{"compound": "GaBNP", "space_group": "Pmn2₁", "method": "MS2", "computed widest gap near the Fermi level [eV]": 1.284, "computed gap between filled and empty levels [eV]": 1.284}
{"compound": "HfZr₃N₄", "space_group": "C2/m", "system": "neutral Va_{Zr} center (site 1 of 3), 32-atom supercell, referenced to the pure elements", "method": "DFT-LDA", "remark": "doubtful: it includes the strain energy of another functional's geometry", "defect formation energy [eV]": 3.60}
{"compound": "WMo₃S₄Te₄", "space_group": "Pm", "system": "neutral Va_{S} center (site 1 of 4), 24 atoms per supercell", "method": "r²SCAN+rVV10", "computed widest gap near the Fermi level [eV]": 0.270, "computed gap between filled and empty levels [eV]": 0.270}
{"compound": "RbAu₄In₆", "space_group": "P6̄m2", "system": "neutral Va_{In} center (11-fold site), 33-atom supercell, referenced to the pure elements", "method": "DFT (r2SCAN)", "defect formation energy [eV]": 1.05}
{"compound": "GaAl₃InSb₅", "space_group": "Cm", "method": "PET-OMAD-S (machine-learned potential)", "bulk modulus [GPa]": 49}
{"compound": "theophrastite (H₂NiO₂)", "system": "2D form, 4L", "method": "r²SCAN+rVV10", "largest spin moment on one atom [μB]": 1.687}
{"compound": "SnSi₉Ge₂", "space_group": "Fmm2", "method": "PET-MAD-S 1.6 (machine-learned potential)", "energy of formation [eV/atom]": 0.16}
{"compound": "TaWGe₄(100) surface", "space_group": "Cmmm", "system": "t_film = 4.7 Å", "method": "WC", "remark": "doubtful: it includes the strain energy of another functional's geometry", "surface energy [J/m2]": 1.78}
{"compound": "CaAg", "space_group": "Cmcm", "method": "DFT (r2SCAN)", "density of states within about 0.2 eV of the Fermi level [states/eV per atom]": 0.557, "mean Fermi velocity [10⁵ m/s]": 5.652}
{"compound": "Na₈TiSiO₈", "space_group": "P1", "method": "SevenNet-0 (machine-learned potential)", "shear modulus (Hill average) [GPa]": 26.87, "Young's modulus (Hill average) [GPa]": 68.60, "highest zone-centre vibration of the computed cell [cm⁻¹]": 876.1, "energy of mixing from Na4SiO4 and Na4TiO4 in the P-1 structure [meV/atom]": 3.918, "Poisson's ratio (Hill average)": 0.277, "longitudinal speed of sound in a polycrystal [km/s]": 5.812}
{"compound": "ScAlN₂(112̄0) surface", "space_group": "P3m1", "system": "t_film = 10.0 Å", "method": "DFT (PBE)", "remark": "doubtful: it includes the strain energy of another functional's geometry", "surface energy [J/m2]": 1.35}
{"compound": "Cu₂InGaO₄", "space_group": "P3̄m1", "method": "hybrid DFT (HSE06)", "computed widest gap near the Fermi level [eV]": 1.928, "computed gap between filled and empty levels [eV]": 1.928}
{"compound": "SbGaSe₂Te", "space_group": "R3m", "method": "PBE+D3(BJ)", "density of states within about 0.2 eV of the Fermi level [states/eV per atom]": 0.160}
{"compound": "trigonal LN", "system": "neutral Va_{Li} center, 40 atoms per supercell", "method": "DFT (PBEsol)", "net spin moment of the cell [μB]": 0.996, "largest spin moment on one atom [μB]": 0.089}
{"compound": "Al₃InO₆", "space_group": "Pc", "method": "DFT (PBE)", "energy of formation [eV/atom]": -2.54}
{"compound": "WTiMo₂Te₈", "space_group": "Pm", "system": "2D form, 2L", "method": "PBE+D3(BJ)", "density of states within about 0.2 eV of the Fermi level [states/eV per atom]": 0.402}